Calculated properties

According to r2SCAN+rVV10, a surface N atom (bonded to 2 H and 2 Si; donating 2 H bonds to N; 1.4 Å below the adsorbate-free surface's top heavy atom) beside the adsorbed product of the step N-WCl4* + N2H4 → N-WCl3(NHNH2)* + HCl (earlier: WCl5 binds at N-H and loses Cl as HCl) on (0001) face of beta-Si3N4 bearing 6.0 NH2 and 6.0 NH species per square nanometre (at a coverage of 0.67/nm²) (remark: the product may have lower forms) has a bond distance R(N–H) of 1.05 Å, a shortest N–Si bond of 1.81 Å, a max. N-Si bond distance of 1.82 Å and a shortest H···acceptor distance for H-bonds donated to N of 1.76 Å.
According to r2SCAN+rVV10, an N atom (bonded to H, C and Si, and to Zr of the surface) of intact adsorbed SiH2(NHtBu)2 on hydroxylated monoclinic ZrO2(-111), with 4.5 bridging OH per nm² (coverage 0.75 per nm²) (remark: a bond of the surface opens) has a bond distance R(N–H) of 1.02 Å, a bond distance R(N–C) of 1.51 Å, a bond distance R(N–Si) of 1.79 Å, an interatomic distance of the N-Zr bond (adsorbate to substrate) of 2.51 Å and a height along the surface normal, measured from the adsorbate-free slab's topmost heavy atom of 0.8 Å.